## Sn diffusion in bulk Mo
r2SCAN results
remark: this method missed its lab check
migration energy of the Sn–vacancy pair on Mo sites: 1.75 eV